First-principles data

Calculations on ZrRh₂Cu [#225] with r2SCAN+D3(BJ) yield a heat of formation of -0.58 eV atom⁻¹.
Calculations on TaS₂F [#74] with PBEsol yield a heat of formation of -1.31 eV atom⁻¹.
Calculations on SiGeO4 [Pnc2] with r2SCAN yield a heat of formation of -2.28 eV atom⁻¹.
With r2SCAN, we obtain for CsRbCa₂P₂ [#99] a heat of formation of -0.97 eV atom⁻¹.
With r2SCAN+rVV10, we obtain for LiFeF₄ [#65] a heat of formation of -2.81 eV atom⁻¹.
With SevenNet-0 (machine-learned potential), we obtain for ScInSe₂O₆F₂ [#6] a heat of formation of -1.87 eV atom⁻¹.
With r2SCAN, we obtain for LaMg [#74] a heat of formation of -0.10 eV atom⁻¹. Experimentally, LaMg (Pm-3m) has a formation enthalpy of -24.3 kJ/mol (298 K).
Calculations on HgZn₃SeS₃ [#25] with LAK (remark: doubtful: it includes the strain energy of another functional's geometry) yield a heat of formation of -0.79 eV atom⁻¹.